First-principles data

According to transition-state theory on optB88-vdW//r²SCAN+rVV10, the reaction RuO4 → RuO3* + O* at a full inhibitor layer of pivalic acid (bound by tBuCOOH → C5H9O2* + ½ H2; 3.4 per nm²) on bare Cu(111) surface (1.48 nm² surface unit cell, gas-phase pressure of 10 Pa) (remark: not checked against measurements; from a constrained structure, not a true saddle; the inhibitors move aside, over an unknown barrier; the product can fall back, so it assumes a further step that takes 1 s; with estimated vibrations) has a lg(r_net / s⁻¹) per site, competing pathways excluded, T = 150 °C of -6.6, a lg(r_net / s⁻¹) per site, competing pathways excluded, T = 250 °C of -5.2 and a lg(r_net / s⁻¹) per site, competing pathways excluded, T = 350 °C of -4.3.
According to LAK on r²SCAN geometries, an H atom (neighbours Ga at 1.60 Å (which has 3 O), Zn at 1.92 Å (3 O); nearest O at 2.68 and 2.74 Å) at an O vacancy holding two H (charge +1; as two H on metals; the missing O was bonded to 2 Ga and 2 Zn; nearest metals Ga at 2.2 Å, Zn at 2.4 Å, Ga at 2.4 Å, Zn at 2.6 Å and Ga at 3.6 Å) in amorphous Ga-Zn oxide (Ga:Zn = 2:1) (remark: a learned potential made the glass; this form is never the stable one in HSE06) has an A_iso(¹H) of -0.6 MHz, a ¹H hyperfine coupling tensor principal component (smallest in magnitude) of -1.7 MHz, a ¹H hyperfine coupling tensor principal component (intermediate in magnitude) of 2.0 MHz and a largest-magnitude eigenvalue of the ¹H hyperfine matrix of -2.0 MHz.
At the r²SCAN on HSE06 geometries level, F on O's site next to a vacancy of Ga in beta-Ga2O3 [C2/m] (charge 0, spin 1, on the Ga site with 4 O at a mean 1.84 Å and the O site with 3 Ga at a mean 1.91 Å, about C1 symmetry, nucleus: O with 3 Ga at 1.86 to 2.01 Å, 4.91 Å from the atom with the most spin) shows a Voronoi spin population of the atom of 0.473 electrons.
At the DD-PBE0 level, O_i defect in amorphous In-Ga-Zn oxide, cation ratio In:Ga:Zn = 5:1:3 (at a site where it rests at charge 0 as a peroxide ion, with O bonded to Ga at 2.03 Å, Zn at 2.14 Å, In at 2.37 Å, and O bonded to Zn at 2.13 Å, Zn at 2.21 Å, In at 2.31 Å, Fermi level at the conduction band minimum, against ½O2) (remark: a learned potential made the glass; not checked against measurements, and a related check on crystals missed; a single hole may be bound too weakly; one site in one model) shows a defect formation energy, q = -1 of -0.02 eV.
At the harmonic transition-state theory on optB88-vdW//rev-vdW-DF2 level, the loss of the acac ligand from Al(acac)(CH3)* yielding Al(CH3)* + acac* on the Al/Co termination of CoAl(110) (acac: acetylacetonate) (remark: the same calculation in rev-vdW-DF2 missed its lab check on barriers; the saddle has no imaginary mode on a rigid slab; DFT didn't follow the whole path) shows a 300 °C reverse rate constant per site at unit coverages, log10(k/s⁻¹) of 10.0.
At the PBE0-D3(BJ)//ωB97X-D3(BJ) level, the dissociative attachment process e + AlHCl → Cl⁻ + AlH in the gas phase (remark: not checked against measurements) shows a thermodynamic threshold (T = 0 K) of 0.25 eV.
At the rev-vdW-DF2 on r²SCAN+rVV10 geometries level, the reaction Si-N + NH3 → Si-NH2 + H-N of one molecule with one Si-N bond in Si3N4 (amorphous) (one bond selected for low E_TS, r = 1.8 Å, CN(attacked Si) = 4 N, CN(leaving N) = 3 Si, θ(Si–N–Si) = 114° and 115° relative to the bond) (remark: not checked against measurements; a learned potential made the glass; other bonds change too) shows a reactant complex energy with respect to the isolated molecule and the empty glass of -0.67 eV.
At the rev-vdW-DF2 level, C/NiAl(100) adlayer system with atomic C on the Al termination (1.0 nm² surface supercell) (remark: not checked against measurements; the surface itself rearranges) shows a ΔE_f per adsorbate at 9.0 nm^-2 vs. CH4(g) and H2(g), mean of 1.70 eV.
According to LC-ωPBE-D3(BJ)/SMD//B3LYP-D4, the Al-O bond-breaking reaction in aqueous etching of Al silicate by the Cl⁻ ion (cluster model Al(OH)2(H2O)-OSi(OH)3) (1 M etchant, 3 more waters treated explicitly, bond from the metal to the incoming group forms first) (remark: this method missed its lab check; the metal has fewer neighbors than in many solids, so may react far more easily than its film; the metal may hold too few waters; ωB97M-V's barriers on metals are below measured ones; forms with a further bridge, which can be much lower, were left out) has a ΔG‡(25 °C, largest rise from reactants or any earlier minimum) of 53.8 kJ/mol and a log10(k_Eyring/s⁻¹) per bond at 25 °C with 1 mol/L etchant of 3.4.
According to optB88-vdW//r²SCAN+rVV10, the reaction Si(nPr)Cl3 → SiC3H7* + Cl* + Cl* + Cl* (Si(nPr)Cl3 = trichloro(propyl)silane) on bare W(110) surface (1.13 nm² surface unit cell) (remark: not checked against measurements) has an adsorbed-product state energy with respect to the isolated reactants (with annealing of the surface) of -4.90 eV.
According to LAK on r²SCAN geometries, an O atom (bonded to 4 In at 2.12 to 2.26 Å) in a-In2O3 (defect-free, melt-quenched sample 4) (remark: such values missed their lab check; a learned potential made the glass) has a nuclear quadrupole coupling constant C_Q of ¹⁷O of 1.48 MHz.
According to r²SCAN + Landauer transport, the (0001) twin GB in TaN (WC prototype) (remark: this method missed its lab check on pure metals' clean boundaries; sensitive to the cell, as the crystal has few channels; may not be converged) has a RA product of 101 fΩ m², an electron reflection coefficient R (mean) of 70.2 % and a Landauer–Büttiker conductance per unit area of 0.006940 ×10¹⁵ S/m².
At the optB88-vdW//rev-vdW-DF2 level, the reaction (CH3)3CNH* → (CH3)3CN* + H* on Si-terminated hexagonal MoSi2(10-11) (remark: the same calculation in rev-vdW-DF2 missed its lab check) shows a forward activation barrier from the adsorbed reactant of 1.13 eV.
At the r²SCAN+rVV10 level, P42/nmc tetragonal ZrO2, In on 6.25% of cation sites, compensating O vacancies on 1.56% of O sites (on a (111) polar-phase template at 0% epitaxial strain, in its own energetically favored orientation, one Zr30In2O63 quasirandom configuration) (remark: this method missed its lab check) shows a ⟨ε^S⟩, static relative permittivity of 47.1, a static ε^S_33 in the film frame, fourfold axis at ~55° to the film normal of 47.3, a smallest principal value of ε_r^S (static) of 19.1, a median principal value of the static relative permittivity tensor, constant strain of 58.9 and a largest principal static dielectric constant at fixed strain of 63.4.
At the r²SCAN+rVV10 level, self-diffusion in bulk Ru (remark: the same calculation in r2SCAN missed its lab check) shows a total activation energy for diffusion of 5.51 eV.
At the r2SCAN level, interstitial O in amorphous In-Zn oxide (In:Zn = 1:2) (at a site where it rests at charge 0 as a peroxide ion, with O bonded to Zn at 2.00 Å, Zn at 2.07 Å, In at 2.24 Å, and O bonded to In at 2.19 Å, In at 2.51 Å, Fermi level at the conduction band minimum, against ½O2) (remark: a learned potential made the glass; not checked against measurements, and a related check on crystals missed; a single hole may be bound too weakly; one site in one model; a lower form of another sort isn't counted; the holes would rather be in the valence band) shows a defect formation energy, q = -1 of 0.40 eV.
According to LAK on r²SCAN geometries, a Ga atom (bonded to 5 O; 3.06 Å from the defect) at interstitial H (charge +1; as a hydroxyl; nearest metals In at 2.6 Å, In at 2.6 Å, In at 2.9 Å, Ga at 3.1 Å and In at 3.1 Å) in low-density amorphous structure of InGaZnO4 at 5.24 grams per cubic centimetre (remark: such values missed their lab check; a learned potential made the glass) has a C_Q(⁷¹Ga) of -10.0 MHz.
According to PBEsol, the band of the umbrella of SiH3 bonded to C (mixed with the bend of SiH bonded to three C; one mode per cell) at the reacting site after the step SiH4(g) → SiH3* + H* (at two bonded surface atoms (bare Si and bare C)) on otherwise hydrogen-covered (11-20) face of 4H-SiC (1.1 nm² supercell) (remark: not checked against measurements; the product may have lower forms; rough, from few k-points) has an IR band intensity per simulation cell (sum over both field directions parallel to the surface) of 40 km/mol.
At the PBE0-D3(BJ)//ωB97X-D3(BJ) level, the gas-phase dissociative ionization e⁻ + AlMe(vinyl) → Al(vinyl)⁺ + CH3 + 2 e⁻ (remark: not checked against measurements) shows a thermodynamic threshold (T = 0 K) of 9.65 eV.
According to HSE06-D3(BJ)//r²SCAN+rVV10, an inhibitor layer of butanethiol (bound by BuSH + NH2* → C4H9S* + NH3) on NH2-terminated α-cristobalite SiO2(101) (4.9 NH2/nm²) (1.63 nm² surface unit cell) (remark: r2SCAN+rVV10 missed its lab check on layers' densities and losses; the slab has a lower form; this layer may not form) has a θ_sat, until sites run out or further molecules gain over 0.5 eV less than the first of 4.9 molecules per nm².
At the PW6B95-D3(BJ)//ωB97X-D3(BJ) level, the gas-phase reaction SiCl(CH3)3 + Si(NH2)4 → Si(CH3)3(NH2) + SiCl(NH2)3 (second reactant: a molecular model of an amino group; surface modeled: silicon nitride) (remark: not checked against measurements) shows a reaction enthalpy ΔH_r (298 K) of 15.2 kJ/mol.
At the r²SCAN+rVV10 level, O-substituted wurtzite AlN (anion-site fraction 6.25%) with compensating cation vacancies (cation-site fraction 2.08%) ((0001) thin film biaxially strained by -3%, Al47N45O3 simulation cell) (remark: the same calculation in HSE06 missed its lab check) shows a calculated energy band gap (counting any defect levels) of 4.26 eV.
At the HSE06 (partly with r²SCAN force constants) + T-matrix level, indium substituting for aluminum in cubic AlSb [No. 216] (charge-neutral) (remark: not checked against measurements) shows a resonance frequency for phonon scattering of 1.5 THz.
According to PBE0-D3(BJ)/SMD//B3LYP-D4, the reaction of the HF2⁻ anion with Ge(OH)F2–OGe(OH)3 (model compound for GeO2) that cleaves the Ge–O linkage in water (plus 3 explicit H2O, etchant conc. 1 M, proceeding associatively) (remark: this method missed its lab check) has a ΔG of the reactant complex vs. separated reactants (25 °C) of -1.3 kJ/mol, a free energy of TS1 (Ge–F formation with H transfer) relative to the isolated reactants at 25 °C of 14.6 kJ/mol, a free-energy difference at 25 °C (first intermediate, an adduct, minus separated reactants) of -35.2 kJ/mol, a Gibbs free energy of TS2 (Ge–F bond formation with H transfer) relative to the separated reactants at 25 °C of -8.0 kJ/mol, a ΔG of the second intermediate vs. separated reactants (adduct, 25 °C) of -42.9 kJ/mol and a Gibbs energy ΔG of transition state 3 (hydrogen transfer step) with respect to infinitely separated reactants at 25 °C of -31.6 kJ/mol.